Computed values

| Formula | Space group | System | Method | Remark | Result |
|---|---|---|---|---|---|
| rutile manganese(II) fluoride | P42/mnm | (001) facet, 8.3 Å thin film | CHGNet 0.3.0 (machine-learned potential) | not the ground state | surface energy per unit area 0.52 J/m² |
| theta-Al2Cu | I4/mcm | Li incorporated on the Cu sublattice, substitution level 1/8 | GGA-PBEsol | - | density of electronic states g(E) within roughly 0.4 eV on either side of the Fermi level 0.344 states/eV per atom |
| monoclinic Au2Pb | C2/m | Ag incorporated on the Au sublattice (6-fold site), 1-in-24 doping, with +2.4% equibiaxial strain parallel to (110) | PBEsol+D3(BJ) | - | theoretical E_gap (HOMO-LUMO) 0.000 eV |
| alpha-Al2O3 | R-3c | (0001) surface, 8.7 Å film | r2SCAN+D4 | - | ionisation energy 6.88 eV |